Within ωB97X-D3(BJ), the gas-phase formation of BF2CH3 and CH4 from BF(CH3)2 and HF by protonolysis is found to have a B–F internuclear separation for the new bond in the first-listed product of 1.33 Å, a B–F Mayer bond order in the first product (new bond) of 1.22, a partial atomic charge (Hirshfeld) on B in product 1 of 0.34 e, a H-C distance (new bond, second product) of 1.10 Å and a H–C Mayer bond order in the second product (new bond) of 1.00.
An H atom (neighbours Zn at 1.61 Å (which has 3 O), Ga at 1.75 Å (4 O); nearest O at 2.35 and 2.41 Å) at interstitial H (charge -1; as H on metal; nearest metals Zn at 1.6 Å, Ga at 1.7 Å, Ga at 3.0 Å, Ga at 3.1 Å and Ga at 3.6 Å) in amorphous Ga-Zn oxide (Ga:Zn = 5:1) was studied in r2SCAN (remark: such values missed their lab check, which had only other elements; a learned potential made the glass; usually not the lowest form at this charge), where its ²H NMR quadrupolar coupling parameter C_Q equals 0.065 MHz and its η_Q equals 0.43.
Within HISS, a Mo-for-Al substitution in AlN (spin magnetic moments of 2 and 1 μB in charge states +1 and 0, respectively) (remark: the spin is unsure; from an extrapolated curve; such barriers missed their lab check, and real ones can be far lower) is found to have a classical barrier for electron capture at charge state +1 (configuration-coordinate diagram) of 0.91 eV.
an Al vacancy near the interface of SiO2 on the polar faces of Al0.25Ga0.75N (3.1 Å into the Al0.25Ga0.75N from interface 1, the metal face, (0001), of Al0.25Ga0.75N against SiO2, at a site bonded to 4 N) was studied in HSE06 (remark: one site in one model; includes a wider rearrangement of the stack; not converged with the cell's size; this method missed its lab check; includes rebonding), where its vertical transition level relative to the valence band maximum of Al0.25Ga0.75N, q = -2 → -3 equals 3.16 eV, its E(q = -3, geometry of q = -2) − E(q = -3, relaxed geometry) equals 1.02 eV, its vertical transition level relative to the valence band maximum of Al0.25Ga0.75N, q = -3 → -2 equals 1.19 eV, its E(q = -2, geometry of q = -3) − E(q = -2, relaxed geometry) equals 0.95 eV and its total mass-weighted displacement, -2/-3 equals 13.0 amu^½ Å.
Within HSE06, O vacancy with added H near the amorphous ZrO2/amorphous Al2O3 interface (within non-crystalline Al2O3, 0.1 Å from interface no. 1) (remark: one site in one model; the defect moves or rebonds away from this site; a lower structure may be missing; the passivant doesn't stay bonded at the defect; a nearby site is lower; a lower state of another sort isn't counted; includes a wider rearrangement of the stack; not checked against measurements) is found to have a binding energy E_b referenced to an isolated H atom, positive for a bound state, with the defect charge unchanged at +2 of 0.37 eV.
Within PBE0-D3(BJ)//ωB97X-D3(BJ), an intermediate in the gas-phase formation of ReCl4I and AlClI2 from ReCl5 and AlI3 via ligand exchange (spin multiplicity 3, containing both old and new bonds) (remark: not checked against measurements; strong spin-orbit coupling is left out) is found to have a H_rel (298 K, separated reactants as zero) of -97.6 kJ/mol.
Within BEEF-vdW on rev-vdW-DF2 geometries, an ordered monolayer of the amine C4H11N (R-NH2 → RNH2*, R = butyl) on bare Nb(110) (3.72 molecules per nm², 2 per cell) (remark: not checked against measurements) is found to have a grafting energy per molecule from the vapour onto the ungrafted surface (favourable when negative) of -0.88 eV and a bare-substrate work function of 4.67 eV.
An ordered monolayer of the carboxylic acid C7HF5O2 (R-COOH → RCOO* + ½ H2, R = pentafluorophenyl) on bare Pt(111) (4.28 molecules per nm², 2 per cell) was studied in BEEF-vdW on rev-vdW-DF2 geometries (remark: not checked against measurements), where its grafting energy per molecule from the vapour onto the ungrafted surface (favourable when negative) equals -0.40 eV and its bare-substrate work function equals 5.92 eV.
An O atom (neighbours In at 2.11 Å (which has 5 O), In at 2.14 Å (5 O), In at 2.20 Å (5 O); 3.22 Å from the defect) at an O vacancy (charge +2; the missing O was bonded to 3 In; nearest metals In at 2.3 Å, In at 2.5 Å, In at 3.0 Å, In at 3.6 Å and In at 3.7 Å) in amorphous In-Zn mixed oxide with a molar In-to-Zn ratio of 5:1 (broadening width 1 eV, energies corrected to reproduce the experimental peak in ZnO) was studied in r2SCAN with half a core hole (remark: such values missed their lab check; a learned potential made the glass; includes a lasting rearrangement of the glass), where its O K-edge absorption onset at a cross section of 0.25 Mb equals 530.75 eV, its O K-edge XAS centroid (528–548 eV) equals 538.07 eV, its O K-edge XAS peak position (1st of 5 peaks) equals 531.9 eV, its energy of the 2nd of 5 maxima in the oxygen K-edge X-ray absorption spectrum equals 533.4 eV, its E_peak (O K-edge absorption, peak 3 of 5) equals 535.2 eV and its energy of the 4th of 5 peaks in the oxygen K-edge X-ray absorption spectrum equals 536.8 eV.
Within r2SCAN, a La-for-Al substitution in RhAl [Pm-3m] is found to have a net Bader charge of lanthanum of 1.14 e, an atomic magnetic moment of lanthanum of 0 μB, a V_rel of 19.6 Å3, a minimum La-Rh distance of 2.73 Å and a minimum La-Al distance of 3.08 Å.
Within ωB97X-D3(BJ), the TS of the protolysis WO2(CH3O)Cl(g) + CH3OH(g) → WO2(CH3O)2(g) + HCl(g) (singlet reaction channel) is found to have a r(W–Cl) for the bond being broken of 2.84 Å, a bond order (Mayer) of the W–Cl bond undergoing cleavage of 0.32, a r(H–O) for the bond being broken of 1.30 Å, a bond order (Mayer) of the H–O bond undergoing cleavage of 0.30, an incipient W–O bond distance of 1.99 Å and a Mayer bond order of the incipient W···O bond of 0.73.
the gas-phase dissociative ionization e⁻ + ZnEt(SMe) → ZnEt + SMe⁺ (rearranged) + 2 e⁻ was studied in CCSD(T)//ωB97X-D3(BJ) (remark: not checked against measurements), where its thermochemical onset at 0 K equals 11.30 eV.
the reaction Ni(acac)2* → Ni(acac)* + acac* on Ni/Si-terminated NiSi(111) precovered with 2.6 Si per nm² (1.54 nm² cell, acac: acetylacetonate) was studied in rev-vdW-DF2 (remark: this method missed its lab check on clean surfaces' barriers; DFT didn't follow the whole path; it binds differently on the clean surface; the clean surface's value is doubtful), where its ΔΔE_TS (covered − clean, each vs. gas phase) equals 0.78 eV.
a free-standing (-111) slab of monoclinic (P21/c) Hf0.5Zr0.5O2 with 6 cation layers (Hf and Zr in alternate planes, bare, doped with 2 N for O and 1 O vacancy per 44 Å² cell, dopants in the middle layers) was studied in r2SCAN+rVV10 (remark: not checked against measurements), where its mean doping-induced bond-vector change in cation layer 1 from the surface, averaged over both faces equals 0.05 Å, its mean doping-induced bond-vector change in cation layer 2 from the surface, averaged over both faces equals 0.09 Å and its mean doping-induced bond-vector change in cation layer 3 from the surface, averaged over both faces equals 0.23 Å.
Within r2SCAN, an ordered alloy with Te on 1 of 16 Si sites in Si [Fd-3m] (neutral Si15Te cell of symmetry R3m, in tension along [111], other stresses relaxed) (remark: the cell distorts with no load, and only one orientation of that was followed; a metastable form, as the cell has a lower one with no load) is found to have a dilatation at 1% applied strain in tension of 0.6 %, a dilatation at 2.5% applied strain in tension of 1.4 %, a dilatation at 5% applied strain in tension of 2.9 %, a dilatation at 7.5% applied strain in tension of 4.6 %, a dilatation at 10% applied strain in tension of 6.5 % and a dilatation at 12.5% applied strain in tension of 8.5 %.
Within rev-vdW-DF2, the reaction Ir(hfac)(CO)2* → Ir(hfac)(CO)* + CO* on Ir(211) precovered with 7.7 O per nm² (1.82 nm² cell, hfac: hexafluoroacetylacetonate) (remark: this method missed its lab check on clean surfaces' barriers; the barrier may be far too high, as the path may not begin at the reactant's lowest pose) is found to have a forward activation barrier from the adsorbed reactant of 0.73 eV and an E_TS relative to the gas-phase reactant of -0.67 eV.
Within rev-vdW-DF2//r2SCAN+rVV10, acetylacetone (enol) adsorbed on bare amorphous HfO2 (coverage 0.84 per nm², reacted: split into C5H7O2 (on Hf) and H (on O), 1 O-H bond opened) (remark: not checked against measurements; one small patch, and a learned potential made the glass; other products may be lower) is found to have an energy of reactive adsorption from the gas phase, negative for exothermic adsorption of -2.36 eV.
An O atom (bonded to 3 In; 3.56 Å from the defect) at interstitial H (charge -1; as H on metal; nearest metals Zn at 1.9 Å, Ga at 2.0 Å, In at 2.1 Å, In at 3.1 Å and In at 3.1 Å) in amorphous In-Ga-Zn oxide (In:Ga:Zn = 10:1:1) was studied in r2SCAN (remark: not checked against measurements; a learned potential made the glass; usually not the lowest form at this charge; without the cell's charged background, about 0.2 eV higher per unit of positive charge; with the core hole its sign may differ), where its O 1s XPS binding energy shift (initial-state approximation) referenced to the mean of all O sites in the defect-free film equals -0.11 eV and its O 1s binding energy shift in the initial-state approximation, relative to the same atom without the defect equals -0.17 eV.
Within r2SCAN, polar orthorhombic (Pca21) HfO2 with Sr on 6.25% of the cation sites and compensating vacancies on 3.12% of the O sites ((001) film, -2% biaxial strain, one Hf30Sr2O62 SQS, lowest-barrier unconstrained switching path found, 32 f.u.) (remark: not checked against measurements; the path passes a structure below both polar states) is found to have a polarization switching barrier of 14.1 meV per formula unit.
Within r2SCAN ΔSCF on HSE06 geometries, an Al atom (bonded to 5 O at 1.81 to 1.92 Å; 2.3 Å from the defect's centre; 4.4 Å into the amorphous Al2O3 from the interface at the Ga face (0001) of GaN) at interstitial H (charge +1; 5.3 Å into the amorphous Al2O3 from the interface at the N face (000-1) of GaN) in a stack of Al2O3/GaN(0001) (remark: atoms' shifts narrowly missed their lab check; one small model of the interface; the glass has partly ordered; includes a wider rearrangement of the stack; the frozen core made Al's shifts 12% off in test molecules) is found to have an E_B − ⟨E_B⟩ for Al 2p (average taken inside the amorphous Al2O3 without the defect) of -0.05 eV.
Within PBEsol at r2SCAN's lattice, a Cd–O defect pair (Cd_Ga–O_P) in GaP (charge state 0, C_3v symmetry) is found to have a mean bond length d_O–Ga from the defect O to its 3 nearest Ga atoms (64-atom host supercell, 1×1×1 k-mesh) of 2.069 Å.
Within harmonic transition-state theory on optB88-vdW//rev-vdW-DF2, the dissociative step Si2Cl6* → 2 SiCl3* on the Si-terminated NbSi2(10-12) slab precovered to 5.2 Br nm⁻² (slab area 1.53 × 10⁻¹⁴ cm² per cell) (remark: the same calculation in rev-vdW-DF2 missed its lab check on clean surfaces' barriers; the barrier may be too low, as DFT didn't follow the whole path; may be too fast, as any rise to the separated fragments isn't counted) is found to have a log10 of the probability of reaction per impinging gas molecule at 300 °C, provided the layer does not block it of -11.8.
A N-for-O substitution in ZrSiO4 [I41/amd] was studied in HSE06, where its nearest-neighbor N-O distance (charge state +5) equals 1.15 Å, its off-centre displacement of the N atom at charge +5 equals 1.65 Å, its nearest-neighbor N-O distance (charge state +4) equals 1.15 Å, its off-centre displacement of the N atom at charge +4 equals 1.26 Å, its nearest-neighbor N-Si distance (charge state 0) equals 1.71 Å and its off-centre displacement of the N atom at charge 0 equals 0.01 Å.
the decomposition of adsorbed MoN(PF3)2 to adsorbed MoN(PF3) and PF3 over the Mo/N-terminated (001) surface of β-Mo2N was studied in RPBE//rev-vdW-DF2 (remark: the barrier may be too low, as DFT didn't follow the whole path; an earlier saddle may be higher), where its forward activation barrier from the adsorbed reactant equals 0.83 eV.
Within r2SCAN+rVV10, a surface Cl atom (bonded to Al of the adsorbate; 1.4 Å above the adsorbate-free surface's top heavy atom) beside reacted AlMe3 (split into C2H6AlCl (with Cl from the slab, with no bond to the surface) and CH3 (on Si)) on Cl-terminated α-cristobalite SiO2(101) (4.9 Cl/nm²) (adsorbate coverage of 0.61 per nm²) (remark: other products may be lower) is found to have a r(Cl_surf–Al_ads) of 2.13 Å.
An O atom (bonded to 2 In and 2 Zn; 3.91 Å from the defect) at interstitial H (charge -1; as H on metal; nearest metals Zn at 1.6 Å, In at 2.0 Å, In at 3.3 Å, In at 3.3 Å and Zn at 3.4 Å) in amorphous In-Ga-Zn oxide (In:Ga:Zn = 5:1:6) was studied in r2SCAN (remark: such values missed their lab check; a learned potential made the glass; usually not the lowest form at this charge), where its NQCC C_Q for ¹⁷O equals 5.02 MHz and its η_Q equals 0.31.
An In atom (bonded to 5 O; 3.55 Å from the defect) at interstitial H (charge +1; as a hydroxyl; nearest metals Ga at 2.5 Å, In at 2.6 Å, In at 2.8 Å, In at 3.1 Å and In at 3.3 Å) in amorphous In-Ga-Zn oxide (In:Ga:Zn = 3:2:1) was studied in LAK on r2SCAN geometries (remark: such values missed their lab check, which had only other elements; a learned potential made the glass), where its quadrupole coupling constant C_Q of ¹¹⁵In equals -256 MHz.
Within ωB97M-V//r2SCAN+rVV10, the reaction N2H4(g) + CH3* → N2H3* + CH4(g) (exchange with a surface group; the molecule's H atom bonds to the surface group's C atom, and the rest of the molecule stays on the surface) at a surface Ga atom on otherwise clean GaN(10-10) (a neighbouring N bears H, 1.32 nm² cell) (remark: not checked against measurements) is found to have a forward reaction barrier from the adsorbed state of 2.16 eV, an E_TS − E(separated reactants) of 0.04 eV and a reverse reaction barrier relative to the adsorbed product state of 0.92 eV.
Within r2SCAN ΔSCF, an O atom (of a hydroxyl; neighbours Ga at 1.93 Å (which has 5 O), Ga at 2.09 Å (4 O); H at 0.973 Å; 0.97 Å from the defect) at interstitial H (charge -1; as a hydroxyl; nearest metals Ga at 2.4 Å, Ga at 2.5 Å, Ga at 2.6 Å, Ga at 2.8 Å and Zn at 3.0 Å) in amorphous Ga-Zn mixed oxide with a molar Ga-to-Zn ratio of 2:1 (remark: a learned potential made the glass; metals trap two of the electrons; includes a lasting rearrangement of the glass; without the cell's charged background, about 0.2 eV higher per unit of positive charge) is found to have an O 1s core-level shift (CLS) from the mean O binding energy in the pristine film of 0.36 eV.
an O vacancy with added H near the interface of SiO2 on Si0.75Ge0.25(001) strained to Si (0.4 Å into the amorphous SiO2 from interface 1) was studied in HSE06 (remark: one site in one model; not checked against measurements), where its binding energy E_b referenced to an isolated H atom, positive for a bound state, with the defect charge unchanged at +1 equals 4.53 eV and its H binding energy E_b (free-atom reference, E_F at the Si0.75Ge0.25 VBM, positive = bound) equals 1.77 eV.
Within RPBE//r2SCAN+rVV10, the etch step (*Ge)Ge(OH)3 + H2O(g) + NH3(g) → *GeH + Ge(OH)4(g) + NH3(g) (H2O breaking the last Ge-Ge back bond, with NH3 as the proton's relay; once the site has reacted with 2 H2O) on H-terminated Ge(100)-(2×1) (one H per dimer atom) (simulation box with 1.28 nm² in-plane area) (remark: not checked against measurements) is found to have a total adsorption energy of the two co-adsorbed reactants (negative for exothermic adsorption) of -0.47 eV.
Within HSE06 on r2SCAN+rVV10 geometries, polar orthorhombic (Pca21) HfO2 with Lu on 6.25% of the cation sites and compensating vacancies on 1.56% of the O sites (Hf30Lu2O63 SQS supercell, one configuration, matched to the polar phase's (001) plane at 0% biaxial strain, own lowest-energy orientation) (remark: not checked against measurements) is found to have an energy difference from the polar Pca2_1 film, E − E_film(Pca2_1) of 0.0 meV per formula unit.